DFT results

a-SiO2 (4.1 OH/nm²), etch step (*O)SiF3 + NH3(g) → *OH + SiF3(NH2)(g) (NH3 breaking the last Si-O back bond; once the site has reacted with 2 HF), at the Si that starts bonded to F at 1.56, F at 1.57, F at 1.57 and O at 1.60 Å, whose 1.60 Å bond breaks, 1.45 nm² cell / rev-vdW-DF2//r2SCAN+rVV10 (remark: not checked against measurements; one patch of a glass that a learned potential made; one site of one small amorphous model; the surface is metastable, as it has a lower form) / binding energy of the reactant to the surface (negative if bound): -0.91 eV / overall reaction energy (isolated reactants to isolated products): 0.45 eV / reaction energy from separated reactants to adsorbed products: -0.03 eV / E_des of the gaseous product: 0.49 eV
one Ga atom on free-standing monolayer 1H-MoS2 with two S vacancies, one in each face and as close as they can be / r2SCAN+rVV10 (remark: this method missed its lab check) / E_b at the lowest-energy site, relative to the free atom (positive = bound): 2.47 eV / E_TS − E_free atom for penetration through the sheet: 0.47 eV / ΔE at the most stable site vs. bulk Ga: 0.57 eV / energy relative to bulk Ga at the transition state for passing through: 3.50 eV / energy relative to an adatom on the pristine sheet at its deepest site: -1.05 eV / transition-state energy for passing through the sheet, relative to an adatom on the pristine sheet: 1.88 eV